Computed values

HISS predicts that As on Ga's site near the interface of Al2O3 on cation-terminated In0.5Ga0.5As(001) (0.6 Å into the In0.5Ga0.5As from interface 1, the upper cation-terminated (001) face of In0.5Ga0.5As against Al2O3, at a site bonded to 2 As + 2 O) (remark: one site in one model; shallow levels aren't counted) has a preferred charge state in the p-type limit (Fermi level at the In0.5Ga0.5As VBM) of 2 e and a q (EF at In0.5Ga0.5As CBM) of 0.00 e.